Calculated properties

## Hg$_3$BeTe$_4$ (R3m, #160)
PBEsol results
enthalpy of formation: -0.1 eV atom⁻¹

## K$_2$BaIrO$_4$ (I$\bar{4}$m2, #119)
HSE06 results
enthalpy of formation: -1.6 eV atom⁻¹

## CS$_2$ (P6$_3$/mmc, #194)
RPA@r2SCAN results
enthalpy of formation: 1.7 eV atom⁻¹

## MgLa$_2$ZrO$_6$ (R$\bar{3}$, #148)
HSE06 results
enthalpy of formation: -3.5 eV atom⁻¹

## YAu$_4$Cu$_2$ (I4/mmm, #139)
PBEsol results
enthalpy of formation: -0.4 eV atom⁻¹

## Ti$_3$VN$_2$ (Imma, #74)
PBEsol results
enthalpy of formation: -1.4 eV atom⁻¹

## PbAg$_2$IrF$_8$ (P2/m, #10)
LDA results
remark: doubtful: it includes the strain energy of another functional's geometry
enthalpy of formation: -1.8 eV atom⁻¹

## Ge$_7$Si$_6$C$_3$ (R3m, #160)
MACE-MPA-0 (machine-learned potential) results
enthalpy of formation: 0.4 eV atom⁻¹

## GeSi$_5$ (C222, #21)
mBEEF results
enthalpy of formation: 0.0 eV atom⁻¹

## ordered Cd$_{0.25}$Zn$_{0.75}$O (P$\bar{4}$m2, #115)
PBEsol results
enthalpy of formation: -1.3 eV atom⁻¹

## IrNi2Cu2Al5 (P4mm)
r2SCAN results
enthalpy of formation: -0.6 eV atom⁻¹

## COTe (R3m)
r2SCAN+D3(BJ) results
enthalpy of formation: -0.1 eV atom⁻¹